Computed values

According to r2SCAN+rVV10, Tl3GeTe3 (space group R-3) has a density of 7.61 g/cm³, an energy above competing phases of 22 meV/atom and a cohesive energy of 2.91 eV/atom. In experiments on Tl3GeTe3 (P-1), the density is 7.61 g/cm³ (experimental density).
According to r2SCAN, AuIr3O8 (space group Cmmm) has a density of 11.34 g/cm³, an energy above competing phases of 80 meV/atom, a cohesive energy of 4.62 eV/atom and a states at Fermi level of 0.47 per eV per atom.
According to r2SCAN, MgSb2Se2S2 (space group Pnma) has a density of 4.53 g/cm³, an energy above competing phases of 38 meV/atom and a cohesive energy of 3.19 eV/atom.
At the r2SCAN level, Ba2YAlO5 (space group P21/c) shows a density of 5.40 g/cm³, an energy above competing phases of -8 meV/atom and a cohesive energy of 6.23 eV/atom.
According to r2SCAN, HfZr3Cu4 (space group P4mm) has a density of 8.55 g/cm³, a cohesive energy of 5.01 eV/atom and a states at Fermi level of 0.562 per eV per atom.
According to r2SCAN, BiVO4 (space group C2) has a density of 5.80 g/cm³, an energy above competing phases of 51 meV/atom and a cohesive energy of 5.12 eV/atom. Experimentally, BiVO4 (pucherite, Pbcn) has a density of 6.57 g/cm³.
At the r2SCAN level, La2AcRhO7 (space group Cmcm) shows a density of 7.34 g/cm³, an energy above competing phases of 18 meV/atom and a cohesive energy of 6.14 eV/atom.
At the r2SCAN level, Li3Mg2Pt3CdBi3 (space group I-4m2) shows a density of 10.33 g/cm³, an energy above competing phases of 159 meV/atom, a cohesive energy of 3.20 eV/atom and a states at Fermi level of 0.229 per eV per atom.
According to r2SCAN+rVV10, Y4Se3S (space group R-3m) has a density of 5.63 g/cm³, an energy above competing phases of 7 meV/atom, a cohesive energy of 5.67 eV/atom and a states at Fermi level of 0.38 per eV per atom.
At the r2SCAN+rVV10 level, K2Cu2TiS4 (space group P42/mcm) shows a density of 3.29 g/cm³, an energy above competing phases of -60 meV/atom and a cohesive energy of 4.27 eV/atom.
According to r2SCAN, La2Cd17 (space group R-3m) has a density of 8.39 g/cm³, an energy above competing phases of 3 meV/atom, a cohesive energy of 1.60 eV/atom and a states at Fermi level of 0.28 per eV per atom.
According to r2SCAN, IrSbS3 (space group Pnma) has a density of 6.76 g/cm³, an energy above competing phases of 29 meV/atom and a cohesive energy of 4.14 eV/atom.
According to r2SCAN, SnSb (space group P63/mmc) has a density of 6.82 g/cm³, an energy above competing phases of 74 meV/atom, a cohesive energy of 2.85 eV/atom and a states at Fermi level of 0.32 per eV per atom. As measured, SnSb (phase not stated) has a density of 6.94 g/cm³.
According to r2SCAN, Zr4AlC4O (space group I4/m) has a density of 6.12 g/cm³, a cohesive energy of 7.13 eV/atom and a states at Fermi level of 0.158 per eV per atom.
At the r2SCAN+rVV10 level, Hg2GeTe4 (space group I-42m) shows a density of 6.87 g/cm³, an energy above competing phases of 24 meV/atom and a cohesive energy of 2.33 eV/atom.
At the vdW-DF3-opt2 level, GeTe2O8 (space group C2/m) shows a density of 5.38 g/cm³.
According to r2SCAN+rVV10, RhIrSe3 (space group R32) has a density of 9.37 g/cm³, an energy above competing phases of 32 meV/atom and a cohesive energy of 4.72 eV/atom.
According to r2SCAN, WRe2C (space group P63/mmc) has a density of 18.44 g/cm³, an energy above competing phases of 315 meV/atom, a cohesive energy of 7.44 eV/atom and a states at Fermi level of 0.48 per eV per atom.
At the r2SCAN level, CuAu3Ga2Al2Te8 (space group P2/m) shows a density of 6.37 g/cm³, an energy above competing phases of 37 meV/atom and a cohesive energy of 3.14 eV/atom.
According to r2SCAN+rVV10, WTeI (space group F-43m) has a density of 8.99 g/cm³, an energy above competing phases of 133 meV/atom and a cohesive energy of 4.15 eV/atom.
At the r2SCAN level, Sc4NbP5 (space group P63/mmc) shows a density of 3.93 g/cm³, a cohesive energy of 5.49 eV/atom and a states at Fermi level of 0.091 per eV per atom.
At the r2SCAN level, YTiRuO6 (space group P312) shows a density of 5.07 g/cm³, an energy above competing phases of 23 meV/atom and a cohesive energy of 6.22 eV/atom.
According to r2SCAN+rVV10, PtSe4 (space group P21/c) has a density of 7.46 g/cm³, an energy above competing phases of 64 meV/atom, a cohesive energy of 3.59 eV/atom and a states at Fermi level of 0.21 per eV per atom.
At the r2SCAN+U level, Ag2CuO4 (space group P-1) shows a density of 6.16 g/cm³, an energy above competing phases of 84 meV/atom and a states at Fermi level of 0.33 per eV per atom.